h-TiAl₂ (-2.4% uniaxial strain along [100]) was studied in MEAM (force field), where its softest optical mode frequency at q = 0 (negative if unstable) equals 192.2 1/cm.

Within DFT (PBEsol), Zr2TiN3 (P-3m1) is found to have a DOS within ~0.2 eV of E_F of 0.340 states/eV per atom.